crystal, system, theory, remark, enthalpy of mixing from the two-dimensional end members Bi₂Sb₄Te₉ and Bi₂Sb₄Se₉ of the same structure type [meV per atom]
Bi₂Sb₄Se₄Te₅, sheet, r2SCAN, -, 11.78
Bi₂Sb₄Se₃Te₆, sheet, PBE, doubtful: it includes the strain energy of another functional's geometry, 10.00